First-principles data

Within DFT (LDA), CdAgNaGeSe₄ (I4̄) (+1% uniaxial strain along [100], other dimensions held) is found to have a calculated minimum vertical band gap of 0.653 eV.